When an As interstitial (As_i) in sphalerite (zinc sulfide) is calculated with DD-RSH-CAM (remark: the guest may have taken a host atom's site), the nearest-neighbor As-S distance (charge state +3) is 2.25 Å and the nearest-neighbor As-S distance (charge state +2) is 2.26 Å.